First-principles data

Formula  Symmetry  System  Functional  Remark  Result
tetragonal WZrN2  P4/mmm  at 3 GPa  DFT (PBE)  -  average DOS within approximately ±0.2 eV of the Fermi level 0.525 states/eV per atom; avg. Fermi velocity v_F 6.019 10⁵ m/s
Ba2HfPbO6  P4/mmm  -  DFT (PBE)  -  average volume per atom 15.7 Å3/atom
TiCoO2Br2  -  two-dimensional (2D) nanosheet, -2% uniaxial strain in its plane, at right angles to a shortest lattice vector  DFT-LDA  doubtful  vacuum work function 5.42 eV
hexagonal IrRu  P-6m2  -2% biaxial strain in the (0001) plane  DFT (PBE)  -  average DOS within approximately ±0.2 eV of the Fermi level 0.916 states/eV per atom; avg. Fermi velocity v_F 5.616 10⁵ m/s; energy difference ΔE with respect to the unstrained lattice 27.18 meV/atom; mean in-plane stress σ_∥ (positive = tensile) -16.19 GPa
monoclinic PtWS4  P2/m  at 0.5 GPa  vdW-DF-cx  -  calculated VBM–CBM gap 0.00 eV
tetragonal TiZrN2  P4/mmm  -  r2SCAN meta-GGA  -  E_form -1.87 eV/atom
KBiO2  P4mm  -  r2SCAN+D4  doubtful: the cell is unstable against strain in DFT  elastic stiffness c11 65.52 GPa; elastic stiffness c12 108.4 GPa; elastic stiffness c13 29.80 GPa; elastic stiffness c33 32.45 GPa; elastic stiffness c44 28.00 GPa
TiNi2AuZn2  P4mm  -1.6% biaxial strain in the (100) plane  PET-OMAD-S (machine-learned potential)  -  energy difference ΔE with respect to the unstrained lattice -0.303 meV/atom; mean in-plane stress σ_∥ (positive = tensile) 0.240 GPa
orthorhombic Ti9ZrGe6  Amm2  -1.6% biaxial strain in the (010) plane  PET-OMat-S (machine-learned potential)  -  energy difference ΔE with respect to the unstrained lattice 6.325 meV/atom; mean in-plane stress σ_∥ (positive = tensile) -4.001 GPa
orthorhombic NiCo2Cu  Pmm2  +2.25% shear strain between [100] and [001]  DFT (PBE)  -  average DOS within approximately ±0.2 eV of the Fermi level 1.066 states/eV per atom; avg. Fermi velocity v_F 2.616 10⁵ m/s; degree of spin polarisation around E_F -70.79 %; largest atomic spin magnetic moment 1.805 μ_B; energy difference ΔE with respect to the unstrained lattice 1.214 meV/atom
tetragonal RbCsCl2  P4/mmm  +1% biaxial strain in the (001) plane  DFT (PBE)  -  lowest zone-center optical phonon frequency (negative if imaginary) 30.32 cm^-1; relative permittivity ε_r (electronic contribution, averaged over directions) 2.647
hexagonal MoWS4  P-6m2  +1.5% biaxial strain in the (0001) plane  PBE+D3(BJ)  -  energy difference ΔE with respect to the unstrained lattice 6.558 meV/atom; mean in-plane stress σ_∥ (positive = tensile) 4.159 GPa
trigonal NbSiC2  P3m1  -  MACE-MPA-0 (machine-learned potential)  without LO-TO splitting  highest phonon wavenumber at q = 0 (without LO–TO splitting) 699 cm^-1
monoclinic CrTi3Zr3N7  Cm  -  MACE-MPA-0 (machine-learned potential)  -  E_form -1.51 eV/atom
orthorhombic AlCoSr2O5  Ima2  -  PBE+U  -  average volume per atom 13.3 Å3/atom
orthorhombic PbGeSSe  Pmc21  -1.5% biaxial strain in the (010) plane  LAK  doubtful: it relaxed to a cell whose proportions differ from the given one's by over 8%  average volume per atom 27.4 Å3/atom